Computed values

Q: What does HSE06-D3(BJ)//r2SCAN+rVV10 give for the reaction As4(g) → As4* (adsorption of a growth species) on clean InSb (110) facet (1.80 nm² supercell) (remark: not checked against measurements)?
A: The adsorption energy (negative if bound) is -1.26 eV.

Q: What does BEEF-vdW on rescaled rev-vdW-DF2 geometries give for S adsorbed on Rh(100) (S areal density 1.7 nm⁻², minimum-energy site) (remark: the same calculation in rev-vdW-DF2 missed its lab check on pure metals)?
A: The adsorption energy (S taken from gaseous H2S minus H2, negative if exothermic) is -2.57 eV.

Task: estimate the HSE06-D3(BJ) on r2SCAN+rVV10 geometries result for one Ne atom on free-standing monolayer 1H-MoS2 with two neighbouring S vacancies in the upper face (remark: r2SCAN+rVV10 missed its lab check on the few such cases measured).
Answer: adsorption energy (in its physisorption well on the upper side, negative if bound) -0.059 eV

Task: estimate the RPBE on rescaled rev-vdW-DF2 geometries result for Si adsorbed on Pt(111) (Si areal density 2.1 nm⁻², minimum-energy site) (remark: the same calculation in rev-vdW-DF2 missed its lab check on pure metals).
Answer: adsorption energy (Si taken from solid Si, negative if exothermic) -1.52 eV

Q: What does HSE06-D3(BJ) on r2SCAN+rVV10 geometries give for a lone O$_2$ molecule on free-standing 2D 1H-MoS$_2$ with one S vacancy in the top plane and one in the bottom plane, as close as possible (remark: r2SCAN+rVV10 missed its lab check on the few such cases measured; the molecule can also react with the sheet)?
A: The adsorption energy (in its physisorption well, negative if bound) is -0.151 eV.

Task: estimate the RPBE on rescaled rev-vdW-DF2 geometries result for atomic N on the Si-terminated PtSi(011) surface (axes b < a < c, 1.3 N atoms/nm², most stable site) (remark: the same calculation in rev-vdW-DF2 missed its lab check on pure metals; metastable, as a structure with a displaced host atom lies lower).
Answer: adsorption energy (N taken from gaseous NH3 minus 3/2 H2, negative if exothermic) 2.52 eV

Task: estimate the BEEF-vdW on rescaled rev-vdW-DF2 geometries result for N adsorbed on Ru(10$\bar{1}$1) (N areal density 1.5 nm⁻², minimum-energy site) (remark: the same calculation in rev-vdW-DF2 missed its lab check on pure metals).
Answer: adsorption energy (N taken from gaseous NH3 minus 3/2 H2, negative if exothermic) -0.06 eV

Q: What does rev-vdW-DF2 give for atomic B on the Si/Ti-terminated C54-TiSi2(131) surface (axes a < b < c, 1.4 B atoms/nm², most stable site) (remark: this method missed its lab check on pure metals)?
A: The adsorption energy (B taken from gaseous BH3 minus 3/2 H2, negative if exothermic) is -0.82 eV.

Task: estimate the r2SCAN+rVV10 result for the reaction As2(g) → As2* (adsorption of a growth species) on clean InAs (110) facet (1.57 nm² supercell) (remark: not checked against measurements; includes a rearrangement of the surface).
Answer: adsorption energy (negative if bound) -1.26 eV

Task: estimate the r2SCAN+rVV10 result for the reaction InCl(g) → InCl* (adsorption of a growth species) on clean AlAs(001)-c(4×4)β (cell area 1.28 nm²) (remark: not checked against measurements; a bond of the slab itself opens).
Answer: adsorption energy (negative if bound) -1.04 eV

Q: What does BEEF-vdW on rescaled rev-vdW-DF2 geometries give for atomic P on the TiN(100) surface (1.4 P atoms/nm², most stable site) (remark: the same calculation in rev-vdW-DF2 missed its lab check on pure metals)?
A: The adsorption energy (P taken from gaseous PH3 minus 3/2 H2, negative if exothermic) is -0.03 eV.